DFT results

Q: What does PBEsol ΔSCF on r2SCAN+rVV10 geometries give for a surface W atom (bonded to H and 10 W; level with the adsorbate-free surface's top heavy atom; one of 2 alike) beside reacted Hf(NMe2)4 (split into C8H23HfN4 (on W) and H (on W)) on clean W(110) surface (coverage 0.88 per nm²) (remark: its lab check passed, but had no case like this; other products may be lower)?
A: The BE(W 4f7/2) relative to the Fermi edge with single-line experimental calibration is 31.17 eV and the binding energy offset of the tungsten 4f7/2 photoemission peak from the substrate's own peak is -0.22 eV.